First-principles data

the Σ83 (735)[11-2] symmetric tilt grain boundary in bcc Mo by r²SCAN => radius of the largest interstitial hole, to the nearest nucleus 2.18 Å
B-Ta2O5 in C2/c, interstitial As by r2SCAN with HSE06 band edges (remark: a lower state may be missing; such peaks were too low in GaN) => emission peak if radiative (hole capture at charge -1) 2.68 eV